Computed values

- HfVInN (P-3m1, no. 164): MACE-MPA-0 (machine-learned potential) shear modulus (Hill average) 59.78 GPa, Young's modulus (Hill average) 153.2 GPa, elastic constant C11 196.6 GPa, elastic constant C12 68.49 GPa, elastic constant C13 77.63 GPa, elastic constant C33 214.5 GPa
- V6C3N2 (C2/m): PET-OMAD-S (machine-learned potential) shear modulus (Hill average) 143.7 GPa, Young's modulus (Hill average) 363.1 GPa, Poisson's ratio (Hill average) 0.263, longitudinal speed of sound in a polycrystal 8.640 km/s, transverse speed of sound in a polycrystal 4.897 km/s, elastic Debye temperature 770.5 K
- BaAl2PtSi (I4mm, no. 107): PET-OMAD-S (machine-learned potential) shear modulus (Hill average) 39.61 GPa, Young's modulus (Hill average) 101.6 GPa, elastic constant C11 117.5 GPa, elastic constant C12 52.33 GPa, elastic constant C13 58.56 GPa, elastic constant C33 129.0 GPa
- HfTa2Nb3C6 (P4/mmm, no. 123): PET-MAD-S 1.6 (machine-learned potential) shear modulus (Hill average) 155.6 GPa, Young's modulus (Hill average) 385.8 GPa, elastic constant C11 451.9 GPa, elastic constant C12 216.2 GPa, elastic constant C13 75.26 GPa, elastic constant C33 586.0 GPa
- ZnIn3PTe2Se2 (P1): PET-MAD-S 1.6 (machine-learned potential) shear modulus (Hill average) 19.83 GPa, Young's modulus (Hill average) 49.66 GPa, highest zone-centre vibration of the computed cell 319.7 cm⁻¹, energy of mixing from ZnIn3PTe4 and ZnIn3PSe4 in the P1 structure 6.141 meV/atom, Poisson's ratio (Hill average) 0.252, longitudinal speed of sound in a polycrystal 3.355 km/s
- LiInS2 (I4_1/amd, no. 141): PBEsol shear modulus (Hill average) 36.33 GPa, Young's modulus (Hill average) 88.88 GPa, elastic constant C11 120.5 GPa, elastic constant C12 29.07 GPa, elastic constant C13 27.46 GPa
- Ag2CaSnS4 (I-42m, no. 121): SevenNet-0+D3(BJ) (machine-learned potential) (remark: doubtful: it relaxed to a cell whose proportions differ from the given one's by over 8%) shear modulus (Hill average) 6.08 GPa, Young's modulus (Hill average) 17.38 GPa, elastic constant C11 77.23 GPa, elastic constant C12 59.83 GPa, elastic constant C13 44.58 GPa, elastic constant C33 34.64 GPa
- KBaYWO6 (F-43m, no. 216): PET-OMAD-S (machine-learned potential) shear modulus (Hill average) 77.00 GPa, Young's modulus (Hill average) 195.3 GPa, elastic constant C11 291.9 GPa, elastic constant C12 65.00 GPa, elastic constant C44 59.15 GPa, Poisson's ratio (Hill average) 0.269
- CuAlSn2O6 (R3, no. 146): SevenNet-0 (machine-learned potential) shear modulus (Hill average) 62.41 GPa, Young's modulus (Hill average) 163.8 GPa, elastic constant C11 273.0 GPa, elastic constant C12 137.3 GPa, elastic constant C13 82.99 GPa, elastic constant C33 193.9 GPa
- Ge2Sb2Se5 (R3m, no. 160): rev-vdW-DF2 shear modulus (Hill average) 14.03 GPa, Young's modulus (Hill average) 37.14 GPa, elastic constant C11 71.23 GPa, elastic constant C12 29.54 GPa, elastic constant C13 20.96 GPa, elastic constant C33 43.55 GPa
- ScAsSe (I4/mmm, no. 139): SOGGA11 shear modulus (Hill average) 51.81 GPa, Young's modulus (Hill average) 131.7 GPa, elastic constant C11 175.8 GPa, elastic constant C12 92.12 GPa, elastic constant C13 40.96 GPa, elastic constant C33 171.6 GPa
- Ba2In2O5 (C2/m): PBEsol shear modulus (Hill average) 37.27 GPa, Young's modulus (Hill average) 96.47 GPa, Poisson's ratio (Hill average) 0.294, longitudinal speed of sound in a polycrystal 4.473 km/s, transverse speed of sound in a polycrystal 2.415 km/s
- Sc4AsSe3 (Cmmm, no. 65): PET-OMat-S (machine-learned potential) shear modulus (Hill average) 40.34 GPa, Young's modulus (Hill average) 103.1 GPa, Poisson's ratio (Hill average) 0.277, longitudinal speed of sound in a polycrystal 5.153 km/s, transverse speed of sound in a polycrystal 2.860 km/s, elastic Debye temperature 345.5 K
- W2CuPt (P4/mmm): PET-MAD-S 1.6 (machine-learned potential) shear modulus (Hill average) 67.62 GPa, Young's modulus (Hill average) 185.8 GPa, elastic constant C11 291.3 GPa, elastic constant C12 273.1 GPa, elastic constant C13 172.1 GPa, elastic constant C33 399.4 GPa
- AlB5Sb5As (Pm, no. 6): PET-OMat-S (machine-learned potential) shear modulus (Hill average) 65.47 GPa, Young's modulus (Hill average) 157.3 GPa, Poisson's ratio (Hill average) 0.201, Vickers hardness (empirical estimate) 9.886 GPa, longitudinal speed of sound in a polycrystal 5.653 km/s, transverse speed of sound in a polycrystal 3.458 km/s
- Ga3AlP2N2 (Amm2, no. 38): PBEsol shear modulus (Hill average) 64.93 GPa, Young's modulus (Hill average) 165.0 GPa, Poisson's ratio (Hill average) 0.271, Vickers hardness (empirical estimate) 9.804 GPa, longitudinal speed of sound in a polycrystal 6.819 km/s, transverse speed of sound in a polycrystal 3.823 km/s
- CoNi2Fe3 (C2/m): SevenNet-0 (machine-learned potential) shear modulus (Hill average) 48.70 GPa, Young's modulus (Hill average) 130.7 GPa, highest zone-centre vibration of the computed cell 267.1 cm⁻¹, Poisson's ratio (Hill average) 0.341, longitudinal speed of sound in a polycrystal 4.904 km/s, transverse speed of sound in a polycrystal 2.407 km/s
- LuZrZnCd (I4/mmm): PET-MAD-S 1.6 (machine-learned potential) shear modulus (Hill average) 24.10 GPa, Young's modulus (Hill average) 65.44 GPa, elastic constant C11 119.6 GPa, elastic constant C12 35.99 GPa, elastic constant C13 72.55 GPa, elastic constant C33 89.43 GPa
- In2Al2AsSb3 (P-4m2, no. 115): PET-OMAD-S (machine-learned potential) shear modulus (Hill average) 23.19 GPa, Young's modulus (Hill average) 60.05 GPa, elastic constant C11 84.59 GPa, elastic constant C12 23.71 GPa, elastic constant C13 38.83 GPa, elastic constant C33 66.56 GPa
- Na4Ca4AsP3 (P-43m): PET-OMAD-S (machine-learned potential) shear modulus (Hill average) 20.86 GPa, Young's modulus (Hill average) 52.90 GPa, highest zone-centre vibration of the computed cell 242.1 cm⁻¹, energy of mixing from NaCaP and NaCaAs in the F-43m structure 1.124 meV/atom, Poisson's ratio (Hill average) 0.268, longitudinal speed of sound in a polycrystal 5.389 km/s
- TiMnIr8 (P4/m, no. 83): PET-OMat-S (machine-learned potential) shear modulus (Hill average) 161.1 GPa, Young's modulus (Hill average) 401.4 GPa, highest zone-centre vibration of the computed cell 243.5 cm⁻¹, energy of mixing from MnIr4 and TiIr4 in the I4/m structure 4.625 meV/atom, Poisson's ratio (Hill average) 0.246, longitudinal speed of sound in a polycrystal 5.028 km/s
- Cs5AuO2Te (P4/mmm, no. 123): LDA shear modulus (Hill average) 9.11 GPa, Young's modulus (Hill average) 24.31 GPa, elastic constant C11 42.47 GPa, elastic constant C12 10.90 GPa, elastic constant C13 15.40 GPa
- BaMoPO6 (P312): PBEsol (remark: not the ground state) shear modulus (Hill average) 44.15 GPa, Young's modulus (Hill average) 117.4 GPa, elastic constant C11 252.0 GPa, elastic constant C12 141.1 GPa, elastic constant C13 55.05 GPa, elastic constant C33 129.9 GPa
- Y4GaN5 (Immm): SevenNet-0 (machine-learned potential) shear modulus (Hill average) 67.77 GPa, Young's modulus (Hill average) 177.4 GPa, Poisson's ratio (Hill average) 0.309, longitudinal speed of sound in a polycrystal 6.434 km/s, transverse speed of sound in a polycrystal 3.385 km/s, elastic Debye temperature 468.6 K